Q: What does a hydrogen-like model (on r2SCAN+rVV10's band mass) give for La at the Cd position (LaCd) in cadmium gallium selenide (space group R3, No. 146) (remark: a hydrogen-like estimate)?
A: The La's donor level below the conduction-band bottom, by HSE06 is 0.03 eV and the defect's deepest level by HSE06, from the nearer band edge is 0.03 eV.

Q: What does the study of a defect in HSE06 (with r2SCAN's lattice and size correction) give for La at the Ca position (LaCa) in Ca2BCN (space group Cmcm, No. 63)?
A: The La's donor level below the conduction-band bottom, by HSE06 is 0.19 eV and the defect's deepest level by HSE06, from the nearer band edge is 0.19 eV.

Q: What does the study of a defect in HSE06 (with r2SCAN+rVV10's lattice and size correction) give for La at the Sr position (LaSr) in Sr3HfO5 (space group P4/mbm, No. 127)?
A: The La's donor level below the conduction-band bottom, by HSE06 is 0.04 eV, the defect's acceptor level by HSE06, above the valence-band top is 5.11 eV and the defect's deepest level by HSE06, from the nearer band edge is 0.04 eV.